Computed values

According to rev-vdW-DF2, 3R-molybdenum diselenide has a cell volume per atom of 20.5 A^3/atom.